Computed values

HSE06 ΔSCF on r2SCAN geometries run on cubic CdTe, nearest-neighbor In_Cd–As_Te pair, charge 0, atom: Cd with 1 As at 2.62 Å and 3 Te at 2.87 to 2.88 Å, 2.6 Å from the defect (remark: such values missed their lab check, which had only other elements) finished: core-level Cd 3d binding-energy shift (relative to the perfect crystal) = -0.24 eV
HSE06 ΔSCF on r2SCAN geometries run on zinc-blende GaP in F-43m, Cd on Ga's site next to a vacancy of P, charge -2, atom: Cd with 3 P at 2.59 to 2.74 Å and 3 Ga at 2.74 to 3.19 Å, part of the defect (remark: such values missed their lab check, which had only other elements; one k-point can split like atoms by about 0.3 eV) finished: core-level Cd 3d binding-energy shift (relative to Cd on Ga's site at charge -1) = -0.07 eV